First-principles data

formula, system, method, remark, site-projected s spin magnetisation (PAW sphere) [electrons], p-electron spin moment of the atom within its PAW sphere [electrons]
a-In–Ga–Zn–O with cation ratio In:Ga:Zn = 1:1:2, "O atom (neighbours Ga at 1.81 Å (which has 4 O), Zn at 1.95 Å (4 O), In at 2.06 Å (4 O); 2.77 Å from the defect) at an O vacancy with one H 3.1 Å away (charge 0; as H on metal; the missing O was bonded to 2 Ga and 1 Zn; the metals nearest to the vacant site are In at 1.9 Å, Zn at 2.2 Å, Ga at 2.7 Å, In at 3.0 Å and Ga at 3.1 Å)", r2SCAN meta-GGA, a learned potential made the glass; it may ionize in a larger cell; this form is never the stable one in HSE06, 0.008, 0.069